We ran revPBE on a sheet of GeBi2SeTe3 (remark: doubtful) and found that its ionization potential is 5.8 eV.
We ran LDA on a two-dimensional crystal of HfSn<sub>3</sub>S<sub>8</sub> and found that its ionization potential is 6.8 eV.